First-principles data

With LAK on r2SCAN geometries, we obtain for an O atom (bonded to 3 Ga; 3.64 Å from the defect) at interstitial H (charge +1; as a hydroxyl; nearest metals Zn at 2.5 Å, Ga at 2.5 Å, In at 2.6 Å, In at 3.4 Å and In at 3.4 Å) in InGaZnO₄ with an amorphous structure (remark: such values missed their lab check; a learned potential made the glass) an electric quadrupole coupling constant C_Q of the O-17 nucleus of 4.52 MHz.